First-principles data

compound, system, functional, length of the shortest adsorbate-to-surface N-Nb bond [angstrom]
pyridine molecule adsorbed on bare Nb(110), "coverage 0.81 per nm², intact", rev-vdW-DF2, 2.07